DFT results

At the SCAN+rVV10 level, SnInAu (F-43m) shows an average DOS within approximately ±0.2 eV of the Fermi level of 0.291 states/eV per atom and an average vF of 11.36 10⁵ m/s. According to r²SCAN, a (110) film of Co2Fe3Mn2 (about 11 Å thick (on the ordered crystal's own axes)) (remark: doubtful: the cell isn't fully relaxed) has an average DOS within approximately ±0.2 eV of the Fermi level of 0.665 states/eV per atom, a spin polarization near the Fermi level of -29.94 % and a highest spin magnetic moment among all atomic sites of 3.782 μB. According to MS-B86bl, the (110) surface of InSn2Se4 (I-42d) (7.0 Å film) has an average DOS within approximately ±0.2 eV of the Fermi level of 0.262 states/eV per atom. At the r²SCAN level, the (001) surface plane of CuPd3Fe (Cmcm) (5.8 Å film) shows an average DOS within approximately ±0.2 eV of the Fermi level of 0.568 states/eV per atom, a spin polarization near the Fermi level of -56.37 % and a highest spin magnetic moment among all atomic sites of 3.475 μB. At the r²SCAN level, the (010) surface plane of Fe2Ca2Ge2N (C2/m) (3.9 Å film) shows an average DOS within approximately ±0.2 eV of the Fermi level of 0.580 states/eV per atom. At the r2SCAN+D3(BJ)-ATM level, the (101) surface plane of ZnRh2Mg2 (P4/mbm) (13.2 Å film) (remark: doubtful) shows an average DOS within approximately ±0.2 eV of the Fermi level of 0.489 states/eV per atom. At the vdW-DF-cx level, MoRuAl4 (Cmmm) shows an average DOS within approximately ±0.2 eV of the Fermi level of 0.901 states/eV per atom. At the HSEsol level, the (110) surface plane of AgAuZrHf (P4mm) (4.9 Å film) shows an average DOS within approximately ±0.2 eV of the Fermi level of 0.705 states/eV per atom.